r2SCAN+rVV10 predicts that the (010) surface of Ag2SnTe3 [Imm2] has a WF of 4.8 eV.
HSE06 with spin-orbit coupling predicts that ordered In0.2Al0.8Sb [Imm2, orthorhombic] has a computed band gap of 1.4 eV.